* M′-type neodymium tantalate: r²SCAN (remark: without LO-TO splitting) top zone-centre optical mode 806 cm^-1